Task: estimate the DFT (r2SCAN) result for an O atom (bonded to 1 In, 1 Ga and 2 Zn; 3.72 Å from the defect) at interstitial H (charge -1; as H on metal; nearest metals Ga at 1.6 Å, Ga at 2.6 Å, In at 2.7 Å, Zn at 2.9 Å and Ga at 3.0 Å) in a-InGaZnO4 (remark: such values missed their lab check; a learned potential made the glass; usually not the lowest form at this charge).
Answer: nuclear quadrupole coupling constant C_Q of ¹⁷O 1.32 MHz and quadrupolar asymmetry parameter ηQ 0.58

Q: What does transition-state theory on ωB97M-V//r2SCAN+rVV10 give for the reaction OH* + triazole → C2H2N3* + H2O (triazole = 1,2,4-triazole) on amorphous SiO2 with 4.1 OH/nm² (1.45 nm² surface unit cell, gas-phase pressure of 10 Pa) (remark: not checked against measurements; one patch of a glass that a learned potential made; the slab has a lower form)?
A: The Arrhenius activation energy for desorption of the gaseous product at 250 °C is 0.57 eV and the base-10 logarithm of the product desorption rate constant in s⁻¹ at 250 °C is 9.8.